DFT results

MoHf₃C₄ (R3̄m, rhombohedral) by r2SCAN meta-GGA → absorption cross section per unit volume of a small sphere in water from 400 to 700 nm 15 μm²/μm³, absorption cross section per unit volume of a small sphere in water from 700 to 1350 nm 4.7 μm²/μm³
PuNpRb₂O₆ (Fm3̄m, cubic) by r2SCAN meta-GGA → cell volume per atom 16.1 Å3/atom
Pt₈La₃Ca (R3m, rhombohedral) by r2SCAN meta-GGA → ε′(633 nm) -4.2, ε″(633 nm) 22
Sn₂Ga₃CoSc₃ (P6̄2m, hexagonal) by r2SCAN meta-GGA → cell volume per atom 19.0 Å3/atom
Cu₂ZrSc (P4/mmm, tetragonal) by r2SCAN meta-GGA → bare intraband plasma frequency ħω_p 3.82 eV, minimum unscreened ħω_p over polarizations 3.08 eV, energy of the lowest plasmon mode 13.33 eV, plasmonic quality factor −ε1/ε2 at 633 nm 0.29, solar absorptance αs (opaque) 41 %, luminous transmittance T_lum for a 10 nm thin film 40 %
ZnIrSr₃ (Pmmn, orthorhombic) by r2SCAN meta-GGA → principal component of the electric field gradient at the zinc site -6.00 ×10²¹ V/m², η of the EFG at Zn 0.26, absolute value of the nuclear quadrupole coupling constant of zinc 17.7 MHz, highest nuclear quadrupole resonance frequency of zinc 5.24 MHz
VTi₂Se₄ (Cm, monoclinic) by r2SCAN meta-GGA → bulk modulus B0 66 GPa
Sn₂MnI₆ (P3̄1m, trigonal) by r²SCAN+U+rVV10 shifted to the HSE06 gap → calculated absorption threshold measured from the band-gap energy 0.32 eV, direct absorption edge (α = 10 μm⁻¹) 3.19 eV, direct contribution to the absorption coefficient at 589 nm 0.00 per μm, ideal solar conversion efficiency of a 0.5 micron thick PV cell without phonon-assisted absorption 4.6 %